Computed values

formula & space group & theory & result \\
\hline
Cs$_2$LiAlAs$_2$ (cesium lithium aluminum arsenide) & Ibam, No. 72 & r2SCAN & mass per unit volume 4.23 g/cc; decomposition energy (negative if stable) -47 meV per atom; cohesive energy of the solid 2.83 eV/atom \\
Cu$_3$Al$_2$IrO$_6$ (copper aluminum iridium oxide) & C2/m, No. 12 & r2SCAN+U & mass per unit volume 6.97 g/cc; decomposition energy (negative if stable) 56 meV per atom \\
Mn$_3$PtB$_4$ (manganese platinum boride) & Pmmm, No. 47 & r2SCAN & mass per unit volume 8.80 g/cc; decomposition energy (negative if stable) 37 meV per atom; cohesive energy of the solid 5.42 eV/atom; D(E$_F$) 0.29 per eV per atom \\
Ti-Ni-Pd compound Ti$_6$NiPd & P4mm, No. 99 & r2SCAN & mass per unit volume 5.96 g/cc; decomposition energy (negative if stable) 32 meV per atom; cohesive energy of the solid 4.85 eV/atom; D(E$_F$) 0.91 per eV per atom \\